First-principles data

According to HSE06-D3(BJ)//r2SCAN+rVV10, the reaction Ni(SCH3)2* → Ni vacancy + Ni(SCH3)2(g) at a top Ni atom (originally bonded to 5 Cl) on (10-14) NiCl2 (1.44 nm² slab cell) (remark: not checked against measurements; another spin state is close in energy) has a desorption energy of the etch product of 4.03 eV.